Calculated properties

compound	system	functional	remark	result
monoclinic ZrO2	Nb–vacancy defect pair (Nb_Zr–V_O), charge -2, spin 1/2, on the O site with 4 Zr at a mean 2.21 Å, about C1 symmetry, nucleus: Zr with 6 O at 2.08 to 2.26 Å, 3.2 Å from the atom with the most spin	DD-PBE0 on HSE06 geometries	hardly checked against measurements for such a metal; the isotropic part lacks core polarization	anisotropic component (A∥ − A_iso)/2 of the ⁹¹Zr hyperfine tensor 1.50 MHz
vacancy of Pt beside an adatom of H in free-standing monolayer 1T-PtSe2	-	DFT-HSE06	depends on the cell's size; the same atoms are lower as another defect; not checked against measurements	Eb (positive means attraction) for neutral pair from neutral constituents 1.12 eV